an independent-particle absorption spectrum (r²SCAN, shifted to HSE06's gap) predicts that MgN6 (Fddd) has a theoretical offset of the absorption edge above Eg of 0.11 eV, a Δn at 589 nm of 0.634 and a RI at 589 nm of 1.63.